First-principles data

With r2SCAN, we obtain for Ni2FeGe (Fm-3m) a largest site-resolved magnetic moment of 3.04 μ_B, a magnetisation μ0M of 0.00 T, an abs(P(EF)) of 0.0 % and a FM stabilisation energy against the most favourable competing order of -5 meV per magnetic atom.